| compound | symmetry | method | result |
|---|---|---|---|
| Ti5Bi4 | I4/m | r2SCAN | total spin magnetization with SOC 5.69 μB per formula unit |
| BaYPd8B2 | P6/mmm | r2SCAN | nearest-neighbour Pd–B distance 2.16 Å; shortest Pd–Pd distance 2.75 Å; nearest-neighbour Y–Pd distance 3.11 Å; nearest-neighbour Ba–Pd distance 3.17 Å |
| Ca3Au2 | P4/mbm | r2SCAN | ω_p 3.64 eV; RMS Fermi velocity 4.56 ×10⁵ m/s; bulk resistivity × electron mean free path 18.2 ×10⁻¹⁶ Ω m²; minimum plasma frequency 3.38 eV; ħω_p (max) 4.12 eV; electrical resistivity times electron mean free path (ρ·λ) for transport along the best axis 14.2 ×10⁻¹⁶ Ω m² |
| ZrAg2 | I4/mmm | r2SCAN | Zr 4d projected DOS at the Fermi level (states/eV per Zr atom) 0.63; Ag 4d projected DOS at the Fermi level (states/eV per Ag atom) 0.030 |
| K2SeF6 | P-3m1 | r2SCAN | nearest-neighbour Se–F distance 1.95 Å; nearest-neighbour K–F distance 2.80 Å |
| Pt4Ge3Si | Pm | r2SCAN | volume-specific absorption cross-section σ_abs/V of a small sphere in H₂O (400–700 nm) 11 μm²/μm³; volume-specific absorption cross-section σ_abs/V of a small sphere in H₂O (700–1350 nm) 6.5 μm²/μm³ |
| C5H11N2O5P | P-1 | r²SCAN+rVV10 | effective mass of electrons 5.60 m0 |
| Fr2NpO4 | I4/mmm | r2SCAN | electron density-of-states effective mass 6.7 m0; effective density of states at the conduction band edge at room temperature 4.3e+20 cm^-3; spacing of the two lowest conduction bands in the spin channel of the CBM 0.00 eV; density-of-states mass m_d* for holes 39 m0; effective density of states in the valence band at room temperature 6e+21 cm^-3; separation of the two highest valence bands in the VBM spin channel 0.29 eV |
| Tl3Mn2PaS6 | C2/m | r2SCAN | net magnetization 0.00 μB/atom |
| Y2Ni4Zn5 | Fmmm | r2SCAN | mean atoms-in-molecules (AIM) basin volume for Y 15.8 Å^3; mean atoms-in-molecules (AIM) basin volume for Ni 16.0 Å^3; mean atoms-in-molecules (AIM) basin volume for Zn 15.4 Å^3 |
| AgCu3In4Te8 | P1 | HSE06 | theoretical energy gap including spin-orbit interaction 0.75 eV |
| LaPd2As2 | P4/nmm | r2SCAN | principal EFG component V_zz at the La site -1.40 ×10²¹ V/m²; quadrupole asymmetry parameter for lanthanum 0.00; abs(C_Q) for La 6.98 MHz; highest pure quadrupole resonance frequency of lanthanum 1.49 MHz |
| LaTe2 | P4/nmm | r²SCAN+rVV10 | Bader partial charge averaged over La sites 1.71 e; Bader partial charge averaged over Te sites -0.85 e |
| CaAg6F8 | R-3 | r²SCAN shifted to the HSE06 gap | theoretical onset energy in excess of the band gap E_g 0.29 eV; direct absorption edge (α = 10 μm⁻¹) 4.58 eV; direct-transition absorption coefficient α(589 nm) 0.00 per μm; theoretical maximum power conversion efficiency of a 0.5 μm thick solar cell from direct absorption 8.3 % |
| FrPbF3 | R3c | r2SCAN | effective mass of electrons 0.81 m0 |
| Rb2SrPbBr6 | P2_1/c | r²SCAN+rVV10 | Bader partial charge averaged over Rb sites 0.85 e; Bader partial charge averaged over Sr sites 1.58 e; Bader partial charge averaged over Pb sites 1.22 e; Bader partial charge averaged over Br sites -0.75 e |
| C5H8O3S | P-1 | r²SCAN+rVV10 | formation energy -0.41 eV per atom |
| Y3SbO7 | P-1 | r2SCAN | effective mass of electrons 0.67 m0 |
| Co5Al | Cmmm | r2SCAN | site-resolved magnetic moment (Al) -0.08 μ_B |
| Ni4GaP | Pmc2_1 | r2SCAN | electron occupation of the 3d subshell per nickel atom 8.9; centroid of the occupied Ni 3d PDOS (E_F = 0) -2.30 eV; electron occupation of the 4s subshell per gallium atom 1.3; centroid of the occupied Ga 4s PDOS (E_F = 0) -7.73 eV; electron occupation of the 4p subshell per gallium atom 2.6; centroid of the occupied Ga 4p PDOS (E_F = 0) -4.05 eV |
| CuInGa5 | P4/mmm | r2SCAN | nearest-neighbour Cu–Ga distance 2.52 Å; nearest-neighbour In–Ga distance 2.88 Å |
| TlSrRhF6 | Imma | r2SCAN | theoretical direct gap E_g^dir 1.54 eV; theoretical energy gap including spin-orbit interaction 1.38 eV |
| TiAsSe | Immm | r2SCAN | Ti 3d projected DOS at the Fermi level (states/eV per Ti atom) 0.26; As 4s projected DOS at the Fermi level (states/eV per As atom) 0.002; As 4p projected DOS at the Fermi level (states/eV per As atom) 0.11; Se 4p projected DOS at the Fermi level (states/eV per Se atom) 0.087 |
| Ta2V3Ir | P63/mmc | r2SCAN | electron occupation of the 5d subshell per tantalum atom 4.0; centroid of the occupied Ta 5d PDOS (E_F = 0) -2.26 eV; electron occupation of the 3d subshell per vanadium atom 4.0; centroid of the occupied V 3d PDOS (E_F = 0) -1.85 eV; electron occupation of the 5d subshell per iridium atom 7.8; centroid of the occupied Ir 5d PDOS (E_F = 0) -4.09 eV |
| BiAlSe | P21/m | r²SCAN+rVV10 | effective mass of electrons in the layer plane 0.48 m0; electron density-of-states effective mass 1.5 m0; effective density of states at the conduction band edge at room temperature 4.7e+19 cm^-3; CB1–CB2 separation 0.99 eV; hole effective mass 0.21 m0; intralayer hole effective mass 0.14 m0 |
| Ta9W | P21/m | r2SCAN | DOS(E_F) 1.10 per eV per atom |
| double perovskite Ca2MgWO6 | - | r2SCAN | stiffness matrix element C44 106 GPa; stiffness matrix element C55 90.9 GPa; stiffness matrix element C66 77.2 GPa; stiffness matrix element C15 3.5 GPa; stiffness matrix element C25 -3.3 GPa; stiffness matrix element C35 5.5 GPa |
| Ca3GaP3 | Pnma | r2SCAN | formation energy -1.20 eV per atom |
| Y2Pt6GaB | R-3m | r2SCAN | λ at the reflectance dip 690 nm; R at the reflectance dip 51 % |
| Sr2YNi2GaO7 | Ima2 | r²SCAN+U | effective mass of electrons 1.10 m0 |
| V6InSb | Pm-3 | r2SCAN | electron occupation of the 3d subshell per vanadium atom 4.0; centroid of the occupied V 3d PDOS (E_F = 0) -1.63 eV; electron occupation of the 5s subshell per indium atom 1.2; centroid of the occupied In 5s PDOS (E_F = 0) -6.82 eV; electron occupation of the 5p subshell per indium atom 2.9; centroid of the occupied In 5p PDOS (E_F = 0) -2.76 eV |
| Cs2SeS | P2_1/c | HSE06 | theoretical bandgap energy 2.78 eV |